Computed values

Calculations on the reaction O-[C3H9Si]* + HfI4 → O-HfI3* + [C3H9Si]I at a full inhibitor layer of (dimethylamino)trimethylsilane (bound by SiMe3(NMe2) + H* → SiC3H9* + C2H7N; 2.8 per nm²), less one molecule per cell, on amorphous SiO2 with 4.1×10¹⁴ OH/cm² (1.45 nm² cell, gas at 10 Pa) with transition-state theory on rev-vdW-DF2//r2SCAN+rVV10 (remark: not checked against measurements; an unconfirmed saddle; one patch of a glass that a learned potential made; the slab has a lower form; with estimated vibrations) yield a log10 of the rate constant of the reaction from the adsorbed state in s⁻¹ (250 °C) of -8.5.
Calculations on the reaction HfCp(NMe2)3 → Hf(C5H5)(NMe2)2* + NMe2* (HfCp(NMe2)3 = (cyclopentadienyl)tris(dimethylamido)hafnium) at a full inhibitor layer of 1-hexyne (bound by BuCCH → C6H9* + ½ H2; 5.4 per nm²), less one molecule per cell, on clean (110) facet of W (1.48 nm² cell, gas at 10 Pa) with transition-state theory on optB88-vdW//r2SCAN+rVV10 (remark: not checked against measurements; from a constrained structure, not a true saddle; with estimated vibrations) yield a log10 of the rate constant of the reaction from the adsorbed state in s⁻¹ (250 °C) of -49.6.
Calculations on the reaction Ru(acac)2(CO)2 → Ru(acac)2(CO)* + CO (Ru(acac)2(CO)2 = bis(acetylacetonato)dicarbonylruthenium) on (3 NH2 + 1 NH3) per 4 top Al atoms on AlN(0001) (1.00 nm² cell, gas at 10 Pa) with transition-state theory on optB88-vdW//r2SCAN+rVV10 (remark: r2SCAN+rVV10 missed its lab check on sticking probabilities; crowded by its periodic images; the polar slab has an unscreened field; with estimated vibrations) yield a log10 of the rate constant of the reaction from the adsorbed state in s⁻¹ (250 °C) of -8.5.
With transition-state theory on rev-vdW-DF2//r2SCAN+rVV10, we obtain for the reaction Hf(NEtMe)4 → HfC12H32N4(H)* (in which the surface's O-H bond parts, with what it took from the surface in brackets; Hf(NEtMe)4 = tetrakis(ethylmethylamido)hafnium) at a full inhibitor layer of trimethoxy(propyl)silane (bound by Si(nPr)(OMe)3 + H* → SiC5H13O2* + CH4O; 2.5 per nm²), less one molecule per cell, on amorphous HfO2 with 6.7 OH per nm² (1.19 nm² cell, gas at 10 Pa) (remark: not checked against measurements; crowded by its periodic images; one patch of a glass that a learned potential made; with estimated vibrations) a log10 of the rate constant of the reaction from the adsorbed state in s⁻¹ (250 °C) of 6.1.